## Bi3Hg2K3 (space group Cmcm, orthorhombic)
r2SCAN+rVV10 results
density: 7.00 g/cm³
cohesive energy: 1.88 eV/atom
states at Fermi level: 0.032 per eV per atom

## TaCsF6 (space group P42/mcm, tetragonal)
GW (G0W0@r2SCAN) results
computed band gap: 11.33 eV

## KTcO5As (space group C2/c, monoclinic)
hybrid DFT (HSE06) results
formation energy: -1.55 eV/atom

## Zn3IrNb2 (space group P63/mmc, hexagonal)
DFT (r2SCAN) results
volume: 14.9 Å³/atom

## CoSc3Si3 (space group C2/m, monoclinic)
DFT (r2SCAN) results
density: 3.97 g/cm³
energy above competing phases: -4 meV/atom
cohesive energy: 5.24 eV/atom
states at Fermi level: 0.44 per eV per atom

## AcCuOS (space group P4/nmm, tetragonal)
DFT (r2SCAN) results
volume: 18.2 Å³/atom

## Mn2Cs2AsN (space group P4mm, tetragonal)
DFT (r2SCAN) results
density: 4.14 g/cm³
cohesive energy: 2.98 eV/atom
states at Fermi level: 0.539 per eV per atom

## Fe(OH)Cl (space group Cmc21)
DFT (r2SCAN) results
density: 3.44 g/cm³
energy above competing phases: 54 meV/atom
cohesive energy: 3.91 eV/atom

## Fe3As (space group Fm-3m, cubic)
DFT (r2SCAN) results
density: 8.33 g/cm³
energy above competing phases: 126 meV/atom
cohesive energy: 4.15 eV/atom
states at Fermi level: 0.66 per eV per atom

## AcP3O9 (space group C2221, orthorhombic)
r2SCAN0 results
net magnetic moment: 0.00 μB/atom

## TiCl3 (space group C2, monoclinic)
r2SCAN+U+rVV10 results
net magnetic moment: 0.00 μB/atom

## TaRhSn (space group P63/mmc)
DFT (r2SCAN) results
volume: 17.1 Å³/atom

## Mn2O7Se2 (space group C2, monoclinic)
r2SCAN+U+rVV10 results
formation energy: -1.27 eV/atom

## Pt3Pa (space group Pm-3m, cubic)
DFT (PBE) results
largest atomic moment: 0.52 μB
magnetisation: 0.12 T
size of the spin polarisation at Fermi level: 55 %
lead of parallel spins over the best other order: 11 meV per magnetic atom

## WFeCl5 (space group C2/m, monoclinic)
r2SCAN+U results
largest atomic moment: 3.57 μB
magnetisation: 0.00 T
lead of parallel spins over the best other order: -12 meV per magnetic atom

## Ca2MgS3 (space group P-3m1)
r2SCAN+rVV10 results
shear modulus: 44.9 GPa
Young's modulus: 111 GPa